Pd2GeSi (Pmc21), +5.4% shear strain between [001] and [100] / DFT (PBEsol) / ⟨d_NN⟩ 2.440 angstrom / shortest Pd–neighbor distance in the first coordination shell 2.417 angstrom / longest Pd–neighbour distance in the first coordination sphere 2.924 angstrom
SnSi3CGe3 (Cm), -1.5% [010] uniaxial strain / GFN1-xTB (tight binding) / V/N 20.1 Å³/atom
LiPSe2 (C2/m) / PET-OMat-S (machine-learned potential) / compression modulus 18 GPa
ordered InP0.5Sb0.5 (P-4m2) / DFT (PBE) / formation energy -0.13 eV atom⁻¹
GeSi11 (C222) / r2SCAN meta-GGA / V/N 15.5 Å³/atom
B2NP (P-6m2) / rev-vdW-DF2 / calculated density 2.253 g/cm3 / ⟨d_NN⟩ 1.686 angstrom / lattice parameter a 2.920 angstrom / c lattice constant 6.648 angstrom / average P-site bond length (3 nearest neighbors) 1.686 angstrom
SnAu2Ag (F-43m) / DFT-LDA / formation energy -0.03 eV atom⁻¹
LaAs3O8 (Cm), P = 3 GPa / HSE06@PBE / calculated E_g (direct) 2.801 eV
Ta3Si4As2 (C222) / DFT-LDA (remark: doubtful: it includes the strain energy of another functional's geometry) / formation energy -0.41 eV atom⁻¹
TaFeBa2O6 (P4/mmm), P = 3 GPa / DFT (PBEsol) / volumetric strain -2.089 %
Sc3Si2Cl (P-3m1) / DFT (PBEsol) / calculated density 3.178 g/cm3 / ⟨d_NN⟩ 2.654 angstrom / lattice parameter a 3.788 angstrom / c lattice constant 9.525 angstrom / average Si-site bond length (6 nearest neighbors) 2.649 angstrom
Pd2LaGe2 (I4/mmm), +2.25% [100]/[001] shear strain / DFT (PBE) / mean density of states in a window of roughly ±0.2 eV centred on E_F 0.566 states/eV per atom / elastic strain energy 1.514 meV per atom / shear stress 1.090 GPa
L10 CuAu (P4/mmm), +1% (001) biaxial strain, out-of-plane dimension fixed / DFT-LDA / minimum optical phonon frequency ω_min at the Γ point (imaginary modes negative) 142.2 cm⁻¹
ordered Hf0.25Ti0.75O2 (Cmmm), +4.5% (010) biaxial strain, out-of-plane dimension fixed / GFN1-xTB (tight binding) / electron effective mass 1.73 m₀
ZrVRuSi2 (I-4m2) / DFT (PBEsol) / formation energy -0.64 eV atom⁻¹
27R-SiC, under biaxial strain of +1% in the (0001) plane / r2SCAN meta-GGA / lattice parameter a 3.108 angstrom / c lattice constant 67.87 angstrom / calculated density 3.166 g/cm3 / ⟨d_NN⟩ 1.893 angstrom / shortest C–neighbor distance in the first coordination shell 1.890 angstrom / longest C–neighbour distance in the first coordination sphere 1.900 angstrom; vs measured: unstrained SiC (27R, R3m): a = 3.073, c = 67.86 Å, density 3.21 g/cm³
TeI, sheet, +0.75% biaxial strain in its plane / r2SCAN meta-GGA / VBM depth below vacuum 5.64 eV
wurtzite InN (P63mc) / r2SCAN+SOC / calculated band-gap energy 0.00 eV; vs measured: band gap 0.7 eV (wurtzite, 298 K, approximate)
YAgTi2O6 (I-42m) / MACE-MPA-0+D3(BJ) (machine-learned potential) (remark: without LO-TO splitting) / highest-frequency Γ mode without LO–TO splitting 801 cm⁻¹
SrGeTi2O6 (P4mm) / DFT (PBEsol) (remark: without LO-TO splitting) / highest-frequency Γ mode without LO–TO splitting 791 cm⁻¹
Ni2EuKAs2 (P-3m1) / PET-OMat-S (machine-learned potential) / minimum optical phonon frequency ω_min at the Γ point (imaginary modes negative) 65.27 cm⁻¹
Mg4PdZn (C2/m), +1% uniaxial strain along [010], other dimensions held / DFT-LDA / mean density of states in a window of roughly ±0.2 eV centred on E_F 0.283 states/eV per atom
AlGaCu2O4 (P-3m1) / DFT (PBE) / minimum optical phonon frequency ω_min at the Γ point (imaginary modes negative) 60.98 cm⁻¹ / average high-frequency dielectric constant 5.642 / long-wavelength index of refraction (isotropic average) 2.375
Al2BN3 (P3m1), P = 4 GPa / DFT (PBE) / calculated E_g (direct) 4.699 eV